DFT results

## trigonal Hf2(CN2)N2 (P-3m1)
r²SCAN results
E_f: -1.31 eV/atom

## monoclinic Ni5Zn3Al2 (C2/m)
r²SCAN results
E_f: -0.41 eV/atom

## WRuB4 (P-6m2)
r²SCAN results
E_f: -0.31 eV/atom

## orthorhombic Na3AgO2 (Ibam)
HSE results
E_f: -1.01 eV/atom

## tetragonal Ag10Te (P4/nmm)
r²SCAN+rVV10 results
E_f: -0.01 eV/atom

## K5LaBi4Te10 (I41/a)
r²SCAN+rVV10 results
E_f: -0.91 eV/atom

## tetragonal UNi4As2 (P42/mnm)
r²SCAN results
E_f: -0.50 eV/atom

## trigonal K2W6Se3S3 (P-3)
r²SCAN+rVV10 results
E_f: -0.65 eV/atom

## TlCa2W2ReO12 (C2/c)
r²SCAN results
E_f: -2.45 eV/atom

## rhombohedral La4RuGaTe2 (R-3m)
r²SCAN results
E_f: -1.05 eV/atom

## PaTa (P4/nmm)
r²SCAN results
E_f: 0.10 eV/atom

## defect chalcopyrite HgIn2Te4
r²SCAN+rVV10 results
E_f: -0.38 eV/atom

## tetragonal Cu16Be16H (I4/mmm), treated as non-magnetic
r²SCAN results
E_f: -0.08 eV/atom

## monoclinic CuInZr2S6 (P21/m)
r²SCAN+rVV10 results
E_f: -1.28 eV/atom

## triclinic As15Te2S16Br15 (P1), treated as non-magnetic
HSE06+D3 results
E_f: -0.25 eV/atom

## cubic Sc2Ti2N4H (Fd-3m)
r²SCAN results
E_f: -1.63 eV/atom

## orthorhombic Sc6Pd6CuAl16 (Immm)
r²SCAN results
E_f: -0.72 eV/atom

## tetragonal LaTmO2Te (I4mm)
r²SCAN results
E_f: -3.27 eV/atom

## tetragonal Nb3VO10 (P-4)
r²SCAN results
E_f: -2.77 eV/atom

## cubic Rh2TiSn (Fm-3m)
r²SCAN results
E_f: -0.70 eV/atom

## MgGa2O4 (R-3)
HSE results
E_f: -2.23 eV/atom

## hexagonal Sr3MgCdAs2Se2 (P63mc)
r²SCAN+rVV10 results
E_f: -1.58 eV/atom

## Mg14Pt16Tl3 (P4/mmm)
r²SCAN results
E_f: -0.78 eV/atom

## tetragonal BaSr2Ti2O7 (I4/mmm)
HSE results
E_f: -3.19 eV/atom